With scalar-relativistic PBE0, we obtain for an isolated pair of neutral K and Ga atoms (lowest electronic state found, head-on collision, by centre-of-mass energy) (remark: not checked against measurements) a minimum approach distance at an energy of 1 eV of 2.247 angstrom, a minimum approach distance at an energy of 3 eV of 1.966 angstrom, a minimum approach distance at an energy of 10 eV of 1.608 angstrom, a minimum approach distance at an energy of 30 eV of 1.299 angstrom, a minimum approach distance at an energy of 100 eV of 0.989 angstrom and a minimum approach distance at an energy of 300 eV of 0.730 angstrom.
Calculations on a free pair of neutral cadmium and hafnium atoms (lowest electronic state found, head-on collision, by centre-of-mass energy) with scalar-relativistic PBE0 (remark: not checked against measurements) yield a minimum approach distance at an energy of 300 eV of 0.962 angstrom, a minimum approach distance at an energy of 1000 eV of 0.727 angstrom and a minimum approach distance at an energy of 3000 eV of 0.535 angstrom.
Calculations on a free pair of neutral arsenic and yttrium atoms (lowest electronic state found, head-on collision, by centre-of-mass energy) with scalar-relativistic ωB97M-V (remark: not checked against measurements) yield a minimum approach distance at an energy of 1000 eV of 0.618 angstrom and a minimum approach distance at an energy of 3000 eV of 0.4367 angstrom.
Calculations on an isolated pair of neutral P and Mo atoms (lowest electronic state found, head-on collision, by centre-of-mass energy) with scalar-relativistic MP2 (remark: not checked against measurements) yield a minimum approach distance at an energy of 3000 eV of 0.3584 angstrom.
Calculations on an isolated pair of neutral Al and Cs atoms (lowest electronic state found, head-on collision, by centre-of-mass energy) with scalar-relativistic PBE0 (remark: not checked against measurements) yield a minimum approach distance at an energy of 1 eV of 2.362 angstrom, a minimum approach distance at an energy of 3 eV of 2.117 angstrom, a minimum approach distance at an energy of 10 eV of 1.779 angstrom, a minimum approach distance at an energy of 30 eV of 1.458 angstrom, a minimum approach distance at an energy of 100 eV of 1.095 angstrom and a minimum approach distance at an energy of 300 eV of 0.804 angstrom.
Calculations on an isolated pair of neutral Ag and Lu atoms (lowest electronic state found, head-on collision, by centre-of-mass energy) with scalar-relativistic LDA (remark: not checked against measurements) yield a minimum approach distance at an energy of 1000 eV of 0.717 angstrom and a minimum approach distance at an energy of 3000 eV of 0.529 angstrom.
With scalar-relativistic LDA, we obtain for a free pair of neutral neon and nickel atoms (lowest electronic state found, head-on collision, by centre-of-mass energy) (remark: not checked against measurements) a minimum approach distance at an energy of 1 eV of 1.623 angstrom, a minimum approach distance at an energy of 3 eV of 1.439 angstrom, a minimum approach distance at an energy of 10 eV of 1.239 angstrom, a minimum approach distance at an energy of 30 eV of 1.045 angstrom, a minimum approach distance at an energy of 100 eV of 0.813 angstrom and a minimum approach distance at an energy of 300 eV of 0.596 angstrom.
Calculations on an isolated pair of neutral Cl and Kr atoms (lowest electronic state found, head-on collision, by centre-of-mass energy) with scalar-relativistic ωB97M-V (remark: not checked against measurements) yield a minimum approach distance at an energy of 1 eV of 2.264 angstrom, a minimum approach distance at an energy of 3 eV of 2.000 angstrom, a minimum approach distance at an energy of 10 eV of 1.677 angstrom, a minimum approach distance at an energy of 30 eV of 1.361 angstrom, a minimum approach distance at an energy of 100 eV of 1.056 angstrom and a minimum approach distance at an energy of 300 eV of 0.780 angstrom.
Calculations on an isolated pair of neutral Zn and Sn atoms (lowest electronic state found, head-on collision, by centre-of-mass energy) with scalar-relativistic Hartree-Fock (remark: not checked against measurements) yield a minimum approach distance at an energy of 1000 eV of 0.632 angstrom and a minimum approach distance at an energy of 3000 eV of 0.4557 angstrom.
With scalar-relativistic CCSD(T), we obtain for a free pair of neutral beryllium and sulfur atoms (lowest electronic state found, head-on collision, by centre-of-mass energy) (remark: not checked against measurements) a minimum approach distance at an energy of 1000 eV of 0.2573 angstrom and a minimum approach distance at an energy of 3000 eV of 0.1374 angstrom.
With scalar-relativistic LDA, we obtain for a free pair of neutral lithium and zirconium atoms (lowest electronic state found, head-on collision, by centre-of-mass energy) (remark: not checked against measurements) a minimum approach distance at an energy of 1000 eV of 0.310 angstrom and a minimum approach distance at an energy of 3000 eV of 0.1782 angstrom.
With scalar-relativistic r²SCAN, we obtain for a free pair of neutral tungsten and thallium atoms (lowest electronic state found, head-on collision, by centre-of-mass energy) (remark: not checked against measurements; lacks spin-orbit coupling, which matters here) a minimum approach distance at an energy of 1 eV of 2.204 angstrom, a minimum approach distance at an energy of 3 eV of 2.068 angstrom, a minimum approach distance at an energy of 10 eV of 1.835 angstrom, a minimum approach distance at an energy of 30 eV of 1.578 angstrom and a minimum approach distance at an energy of 100 eV of 1.283 angstrom.
Calculations on a free pair of neutral rubidium and zirconium atoms (lowest electronic state found, head-on collision, by centre-of-mass energy) with scalar-relativistic CCSD(T) (remark: not checked against measurements) yield a minimum approach distance at an energy of 1 eV of 2.417 angstrom, a minimum approach distance at an energy of 3 eV of 2.132 angstrom, a minimum approach distance at an energy of 10 eV of 1.811 angstrom, a minimum approach distance at an energy of 30 eV of 1.510 angstrom, a minimum approach distance at an energy of 100 eV of 1.184 angstrom and a minimum approach distance at an energy of 300 eV of 0.905 angstrom.
With scalar-relativistic MP2, we obtain for a free pair of neutral iodine and gold atoms (lowest electronic state found, head-on collision, by centre-of-mass energy) (remark: not checked against measurements) a minimum approach distance at an energy of 1 eV of 1.977 angstrom, a minimum approach distance at an energy of 3 eV of 1.900 angstrom, a minimum approach distance at an energy of 10 eV of 1.742 angstrom, a minimum approach distance at an energy of 30 eV of 1.537 angstrom, a minimum approach distance at an energy of 100 eV of 1.277 angstrom and a minimum approach distance at an energy of 300 eV of 1.035 angstrom.
Calculations on a free pair of neutral iodine and platinum atoms (lowest electronic state found, head-on collision, by centre-of-mass energy) with scalar-relativistic CCSD(T) (remark: not checked against measurements; less sure, as one determinant describes the pair poorly) yield a minimum approach distance at an energy of 3000 eV of 0.567 angstrom.
With scalar-relativistic LDA, we obtain for a free pair of neutral antimony and lutetium atoms (lowest electronic state found, head-on collision, by centre-of-mass energy) (remark: not checked against measurements) a minimum approach distance at an energy of 1 eV of 2.004 angstrom, a minimum approach distance at an energy of 3 eV of 1.923 angstrom, a minimum approach distance at an energy of 10 eV of 1.750 angstrom, a minimum approach distance at an energy of 30 eV of 1.518 angstrom, a minimum approach distance at an energy of 100 eV of 1.236 angstrom and a minimum approach distance at an energy of 300 eV of 0.977 angstrom.